Computed values

HSE12 gives tin ditelluride (space group R-3m, no. 166) (on the lattice of TiTe2) a density of states within about 0.2 eV of the Fermi level of 0.469 states/eV per atom and a mean Fermi velocity of 7.561 10⁵ m/s. PBEsol+SOC gives rocksalt indium monoselenide (space group Fm-3m, no. 225) (+2.25% biaxial strain in the (001) plane) a density of states within about 0.2 eV of the Fermi level of 0.472 states/eV per atom and a mean Fermi velocity of 8.469 10⁵ m/s. rMS-RPBEl predicts that HfMo2N4Zr (space group P2/m, no. 10) has a density of states within about 0.2 eV of the Fermi level of 0.287 states/eV per atom. SG4 gives NTaV3 (space group Pm-3m, no. 221) a density of states within about 0.2 eV of the Fermi level of 1.059 states/eV per atom. BEEF-vdW gives RbTcF6 (space group Fm-3m) (+2% biaxial strain in the (110) plane) (remark: doubtful: the average over energy may be far from the value at the Fermi level itself, and can even change the other way) a density of states within about 0.2 eV of the Fermi level of 2.076 states/eV per atom. HSE12s+SOC gives ScHfN2 (space group P4/mmm) a density of states within about 0.2 eV of the Fermi level of 0.174 states/eV per atom and a mean Fermi velocity of 10.93 10⁵ m/s. r2SCAN predicts that Heusler GaNi2Ta has a density of states within about 0.2 eV of the Fermi level of 0.513 states/eV per atom, a mean Fermi velocity of 3.910 10⁵ m/s, a Drude plasma energy (mean over directions) of 4.187 eV and a resistivity times mean free path, ρλ (mean over directions) of 12.35 10⁻¹⁶ Ω m². r2SCAN gives ZrNbN2 (space group Pmma) a density of states within about 0.2 eV of the Fermi level of 0.433 states/eV per atom.